DFT results

adsorbate-free Ir(111), band of the up-and-down vibration of H bonded to three Ir (one mode per cell) at the reacting site before the step OMe* + H* → MeOH (earlier: MeOH dissociates at a bond to H), A_cell = 1.0 nm² by rev-vdW-DF2 (remark: such values missed their lab check in r2SCAN+rVV10) -> harmonic vibrational frequency 1140 1/cm
(101) surface of α-cristobalite SiO2 with 4.9 Q³ silanols/nm², band of the Si-O stretch of OH bonded to Si (2 modes per cell) at the reacting site before the step O-Ru(EtCp)* + N2H4 → O-Ru(NHNH2)* + EtCpH (earlier: Ru(EtCp)(dmpd) binds at O-H and loses dmpd as Hdmpd; dmpd = 2,4-dimethylpentadienyl), A_cell = 1.6 nm² by r²SCAN+rVV10 (remark: such values missed their lab check in r2SCAN+rVV10) -> mean harmonic wavenumber weighted by IR intensity 919 1/cm, harmonic wavenumber with deuterium substituted for hydrogen 923 1/cm
adsorbate-free Al(111), band of the C-O stretch of CO bonded to Mo (the lower in wavenumber of 2 such; 4 modes per cell) at the reacting site after the step Mo(CO)6 → Mo(CO)5* + CO*, A_cell = 1.1 nm² by rev-vdW-DF2 (remark: such values missed their lab check in r2SCAN+rVV10; the product may have lower forms) -> mean harmonic wavenumber weighted by IR intensity 1967 1/cm
cubic GaAs, N–Ga defect pair (N_As–Ga_As), charge -2, Cs symmetry, local vibrational mode: the 3rd highest of 3 by r²SCAN -> harmonic frequency 410 1/cm, harmonic vibrational frequency (64-site supercell, single k-point) 412 1/cm, harmonic vibrational frequency with the defect's ¹⁴N replaced by ¹⁵N 397 1/cm